When an unsupported 8-cation-layer (101) slab cleaved from ferroelectric o-ZrO2 (Pca21) (polar axis c, with 2 × (OH⁻ added on the positive face and H⁺ added on the negative face) per 37 Å² cell) is calculated with one-shot HSE06 on r2SCAN+rVV10 orbitals and geometries (remark: not checked against measurements; it may have no barrier to the lower form; sensitive to the arrangement of H; only metastable), the Δ(E_vac − E_VBM) relative to the bare film (bulk VBM, mean of the two faces) is -1.23 eV. We ran one-shot HSE06 on r2SCAN+rVV10 orbitals and geometries on a free-standing (111) film of 5 cation layers cut from monoclinic (P21/c) Hf0.5Zr0.5O2 (Hf and Zr in alternate planes, with 2 × (O replaced by NH) on each face per 49 Å² cell) (remark: not checked against measurements; sensitive to the arrangement of H) and found that its Δ(E_vac − E_VBM) relative to the bare film (bulk VBM, mean of the two faces) is -0.97 eV.